Computed values

Crystal, Symmetry, System, Theory, Remark, Substitutional energy [eV]
Ba₄Sn₃O₁₀, I4/mmm, "Ta on the Sn site (site 2 of 2), 1 in 6", r2SCAN meta-GGA, -, -3.60
NaFeH3, P63/mmc, "Cr substituting for Fe, 1 in 6", DFT-LDA, doubtful: it includes the strain energy of another functional's geometry, 0.53
Mg₄AlSn, P4/mmm, "Hg on the Al site, 1 in 4", vdW-DF-C09, doubtful: it includes the strain energy of another functional's geometry, -1.30
LaAuGa₂, R3̄m, "Si on the Ga site, 1 in 16", vdW-DF-cx, doubtful: it includes the strain energy of another functional's geometry, 0.01
Au₇AgIn₂Sn₂, C2/m, "Ga on the Sn site, 1 in 4", MS-PBEl, doubtful: it includes the strain energy of another functional's geometry, 0.29
A15 V₃Au, -, "Ga on the vanadium site, 1 in 24", r2SCAN meta-GGA, -, -0.29
Ti4NbAl11, P4mm, "Hf substituting for Nb, 1 in 4", MS1, doubtful: it includes the strain energy of another functional's geometry, 0.19
TaAs, I41md, "In substituting for Ta, 1 in 18", PET-OMat-S (machine-learned potential), -, 3.10
Cr₆AlP, Pm3̄, "Cu on the Cr site, 1 in 24", r2SCAN meta-GGA, -, 1.51
V₄Cr₃Ir, P4/mmm, "Zr on the vanadium site, 1 in 16", OFR2, doubtful: it includes the strain energy of another functional's geometry, 1.25
ScNbCo₄, F4̄3m, "Pt on the Co site, 1 in 16", MACE-MPA-0 (machine-learned potential), -, -0.80
orthorhombic RuB₂, -, "W on the Ru site, 1 in 8", optB88-vdW, doubtful: it includes the strain energy of another functional's geometry, -0.43
Zn₃PBrI₂, Pm, "Ge on the P site, 1 in 4", r2SCAN meta-GGA, -, 2.29
MgCeNi₄, F4̄3m, "Cu on the Ni site, 1 in 32", SevenNet-l3i5 (machine-learned potential), -, 0.40
stannite Cu₂ZnGeTe₄, -, "Ca on the Cu site, 1 in 10", DFT (PBEsol), doubtful, -1.49
MgB7, C2/m, "P substituting for B (site 1 of 5), 1 in 56", r²SCAN+D3(BJ)-ATM, -, 3.50
TiCoAl, P6₃/mmc, "Ga on the Al site (site 1 of 2), 1 in 12", DFT-LDA, doubtful: it includes the strain energy of another functional's geometry, 0.07
UO₃, P2₁2₁2₁, "H on the O site (site 1 of 3), 1 in 24", GAM, doubtful: it includes the strain energy of another functional's geometry, 3.13
2H-CuAlO₂, -, "Ag on the Cu site, 1 in 8", MACE-MPA-0 (machine-learned potential), -, 0.72
CdHg₇Te₈, Cm, "Se on the Te site (site 3 of 8), 1 in 24", r²SCAN+D4, doubtful: it includes the strain energy of another functional's geometry, -0.06
Mo₂Ga₂C, P6₃/mmc, "Ti on the Mo site, 1 in 16", HSE06 hybrid DFT, doubtful, -1.50
CuIn2AsS2, I-4m2, "P substituting for S, 1 in 10", PET-OMAD-S (machine-learned potential), -, 1.09
chalcopyrite ZnSnAs₂, I4̄2d, "Mg on the Sn site, 1 in 8", r2SCAN meta-GGA, -, 0.40
rock salt SnSe, -, "Ru on the Sn site, 1 in 16", HSE06 hybrid DFT, doubtful: it includes the strain energy of another functional's geometry, 1.53